{"compound": "orthorhombic TiAg2Te3", "space_group": "Cmc2_1, No. 36", "method": "SevenNet-0 (machine-learned potential)", "bulk modulus K [GPa]": 37}